DFT results

Calculations on wolframite-type MgWO4 in P2/c, monoclinic (+1.6% biaxial strain in the (001) plane, other dimensions held) with DD-r²SCANH yield a calculated minimum direct energy gap of 5.917 eV. As measured, unstrained MgWO4 (wolframite, P2/c) has a band gap of 4.06 eV (direct, optical absorption).